Simulation summary

TiSn3S8 (P2/m), sheet, 2 layers by DFT (LDA) => CBM effective mass 0.42 m_0
Cs2GeCl5Br (#107) by DFT (LDA) => CBM effective mass 0.63 m_0
Li2CuSbS4 (#7) by DFT (r2SCAN) => CBM effective mass 0.42 m_0
Pb4SnSTe4 (#8) by DFT (LDA) (remark: doubtful) => CBM effective mass 0.11 m_0
PtSiS (#29) by hybrid DFT (HSE06) => CBM effective mass 0.28 m_0
Zr2Pd2InSb (#122) by hybrid DFT (HSE06) (remark: doubtful) => CBM effective mass 0.44 m_0
Ta2O5 (#12) by HLE17 => CBM effective mass 0.82 m_0
ReMoVSe5Te (Cm) by r2SCAN+D3(BJ) (remark: doubtful) => CBM effective mass 2.16 m_0
Na2PbGeCl6 (#146) by vdW-DF3-opt2 (remark: doubtful) => CBM effective mass 0.92 m_0
rhombohedral Bi2Te3 (#166), 2D sheet, 3 layers by DFT (LDA) => CBM effective mass 0.08 m_0
Ba2AlGa3O8 (#143) by SOGGA11 => CBM effective mass 0.49 m_0
CdBr2 (#166) by MVS => CBM effective mass 0.34 m_0
Ti2FePtSb2 (#122) by DFT (r2SCAN) (remark: doubtful) => CBM effective mass 0.68 m_0
HfTiSnS6 (#8), 2D sheet, 1 layer by rVV10 => CBM effective mass 0.65 m_0
FrAgSnCl5F (#1) by DFT (r2SCAN) => CBM effective mass 0.90 m_0
Zr3Mn3Ir3Si2Ge (#44) by DFT-PBEsol (remark: doubtful) => CBM effective mass 1.44 m_0